Q: What does r2SCAN give for a Ge dopant on a Sn site (Ge_Sn) in stannite SnCoCu₂Se₄ (on 1 of 4 sublattice sites)?
A: The ΔE_sub is 0.36 eV.

Task: estimate the PBEsol result for a Fe dopant on a Cr site (Fe_Cr) in Cr₂WTa (Fm-3m) (on 1 of 16 sublattice sites).
Answer: ΔE_sub -0.03 eV

Task: estimate the PBEsol result for Ca substituting for Ba in Ba2Au3SnSb4 (C222) (1 in 6).
Answer: ΔE_sub 1.09 eV

Q: What does PBEsol give for an I dopant on a Br site (I_Br) in RhTe₆Br₃ (R-3c) (on 1 of 12 sublattice sites) (remark: doubtful: it includes the strain energy of another functional's geometry)?
A: The ΔE_sub is 0.29 eV.